Valence-band holes in orthorhombic Y₂W₃O₁₂ was studied in HSE (remark: The holes are so heavy that they may hop rather than move in bands, which the calculation assumes), where its S (900 K, doping 1e+18 cm⁻³) equals 854 uV/K, its S (900 K, doping 1e+19 cm⁻³) equals 655 uV/K, its S (900 K, doping 1e+20 cm⁻³) equals 457 uV/K and its S (900 K, doping 1e+21 cm⁻³) equals 260 uV/K.